Simulation summary

amorphous InGaZnO4 of low density (5.24 g/cm³), O atom (bonded to 1 In, 1 Ga and 1 Zn at 1.81 to 2.09 Å), defect-free, quenched sample 7
functional: LAK on r2SCAN geometries
remark: such values missed their lab check; a learned potential made the glass
oxygen-17 quadrupolar coupling C_Q: 4.61 MHz